vertical MoO3/PbI2 heterostructure of monolayers by r²SCAN+rVV10 with HSE06 band edges (remark: unreliable, as it has next to no gap) -> CBM of MoO3 relative to PbI2 -1.87 eV